DFT results

At the DFT-r2SCAN level, a (11-20) film of BaMoF6 (barium molybdenum fluoride) (slab thickness of about 11 Å, indexed in the ordered cell, F atoms nearest the surface replaced with H) shows an ionization energy of 5.45 eV.
At the GAM level, the (010) face of monoclinic iron(II) pyrophosphate (Fe2P2O7) [P21/c] (4.9 Å thin film) shows a largest spin moment on one atom of 3.607 μB.
According to PET-OMAD-S (machine-learned potential), monoclinic ordered Sc4CNSe1.5S0.5 [C2/m] has a formation energy of -1.60 eV per atom.
According to SevenNet-0 (machine-learned potential), the (100) face of orthorhombic HfSbTe [Immm] (3.8 Å thin film) has a surface energy of 0.75 J/m².
At the DFT-PBEsol level, gadolinium at the titanium position in cubic intermetallic Ti3Sn [Pm-3m] (1 of 24 replaced) shows a density of states within about 0.4 eV of the Fermi level of 1.421 states/eV per atom, a spin polarisation near the Fermi level of 0.26 %, a net spin moment of the cell of 6.687 μB and a largest spin moment on one atom of 7.032 μB.
According to DD-RSH-CAM, monoclinic ordered Sr0.5Ca0.5Ni2F6 [C2/m] has a calculated band gap of 11.09 eV.
At the PET-OMAD-S (machine-learned potential) level, the (010) surface of Zr2IrP [P21/m] (3.8 Å film) shows a surface energy of 1.96 J/m².
According to DFT-r2SCAN, a (10-10) film of intermetallic Mg3Sc3Pd2Au (slab thickness of about 12 Å, indexed in the ordered cell, Mg atoms nearest the surface replaced with Ca) has a work function of 3.31 eV.
According to DFT-r2SCAN, the (11-20) face of hexagonal intermetallic CaLaRh4In2 [P-6m2] (9.1 Å thin film) has a density of states within about 0.2 eV of the Fermi level of 0.827 states/eV per atom.
At the r2SCAN+SOC level, silver at the magnesium position in trigonal intermetallic Mg3Y3PtPd2 [P31m] (1 of 9 replaced) shows a density of states within about 0.4 eV of the Fermi level of 0.659 states/eV per atom.
According to DFT-r2SCAN, the (101) face of tetragonal intermetallic Ti2V2Ir [I4/mmm] (11.9 Å thin film) has a mean distance to the nearest neighbour of 2.527 Å, a distance between the film's outermost nuclei of 11.29 Å and a shortest distance between two atoms of 2.383 Å.
At the DFT-r2SCAN level, the (110) face of cubic intermetallic PtNiAl2 [Fm-3m] (6.3 Å thin film) shows a mean distance to the nearest neighbour of 2.519 Å, a distance between the film's outermost nuclei of 4.366 Å and a shortest distance between two atoms of 2.441 Å.
At the HISS level, cadmium at the indium position (site 1 of 3) in monoclinic ordered In0.75Ga0.25P0.5Sb0.5 [Pm] (1 of 12 replaced) shows a density of states within about 0.4 eV of the Fermi level of 0.109 states/eV per atom.
At the DFT-r2SCAN level, tetragonal MnBiO4 (manganese bismuth oxide) [I41/amd] shows a lattice constant a of 7.243 Å, a lattice constant c of 6.387 Å, a density of 6.501 g/cm³, a mean distance to the nearest neighbour of 1.810 Å and a shortest distance between two atoms of 1.695 Å.
According to DFT-PBEsol, palladium at the nickel position (3-fold site) in monoclinic Ti4NbNi3Ge4 (titanium niobium nickel germanide) [Pm] (1 of 6 replaced) has a substitution energy of -0.23 eV.
According to SOGGA, the (10-10) face of hexagonal intermetallic YbZnSn [P63mc] (11.9 Å thin film) (remark: doubtful: it includes the strain energy of another functional's geometry) has a surface energy of 1.47 J/m².
At the r2SCAN+rVV10 level, VSnGe [P3212] shows a formation energy of 0.02 eV per atom.
According to vdW-DF2, orthorhombic GaAlBAs3 [Imm2] has a calculated band gap of 0.74 eV.
At the DFT-PBEsol level, Sc4Bi4Te3Se [I4mm] shows a volume of 25.9 Å³ per atom.
According to DFT-HSE06, tungsten at the niobium position (next to 3 S and 3 Se) in trigonal ordered LiNbSe1.5S0.5 [P3m1] (1 of 8 replaced) (remark: doubtful: it includes the strain energy of another functional's geometry) has a substitution energy of 3.24 eV.
At the DFT-HSE06 level, a neutral vacancy on the zinc sublattice in hexagonal ordered Mg0.5Zn0.5O [P63mc] (32-atom host supercell) shows a calculated widest gap near the Fermi level of 2.248 eV, a calculated gap between filled and empty levels of 0.532 eV, a net spin moment of the cell of 2 μB and a largest spin moment on one atom of 0.571 μB. In the lab, Mg0.5Zn0.5O (alloy) shows a band gap of 4.5 eV (film, metastable solid solution).
According to r2SCAN+D4, the (100) surface of Ba2Cu2O3 [C2/m] (19.4 Å film) has an electron affinity of 1.35 eV.
According to DFT-HSE06, the (101) face of tetragonal CaFeC (calcium iron carbide) [P4/nmm] (12.6 Å thin film) has a calculated band gap of 0.00 eV.
At the r2SCAN+SOC level, the (100) surface of PdAu4In [C2/m] (4.3 Å film) (remark: doubtful: it includes the strain energy of another functional's geometry) shows a surface energy of 1.12 J/m².
According to DFT (LDA), TiTaNbCo9 [Amm2] has a density of states within about 0.4 eV of the Fermi level of 1.228 states/eV per atom.
According to r2SCAN+rVV10, gold at the palladium position (site 2 of 2) in monoclinic palladium(II) diphosphate (Pd2P2O7) [C2/c] (1 of 8 replaced) has a calculated widest gap near the Fermi level of 0.832 eV and a calculated gap between filled and empty levels of 0.832 eV.
According to r2SCAN+rVV10, the (110) face of β-cobalt(II) pyrophosphate (15.0 Å thin film) has an electron affinity of 4.82 eV.
At the DFT-PBEsol level, zinc at the titanium position in cubic strontium titanium oxide (1 of 8 replaced) (remark: doubtful: the moment doesn't fit the electron count, so bands are partly filled on this k-mesh) shows a net spin moment of the cell of 1.351 μB and a largest spin moment on one atom of 0.160 μB.
According to DFT-r2SCAN, a (11-20) film of intermetallic LaAgPb (approximately 7 Å thick, with Mg on the outermost Ag sites) has a density of states within about 0.2 eV of the Fermi level of 0.621 states/eV per atom.
According to DFT-HSE06, monoclinic MnSn2O2Cl2 [C2/m] (remark: not the ground state) has an electron effective mass of 0.42 electron masses.
At the SG4 level, a sheet of TaPt2SSe5 [Cm] (1 layer) shows a density of states within about 0.2 eV of the Fermi level of 0.470 states/eV per atom.
At the r2SCAN+SOC level, HfSc5Ru8In2 [P2/m] shows a density of states within about 0.4 eV of the Fermi level of 0.760 states/eV per atom.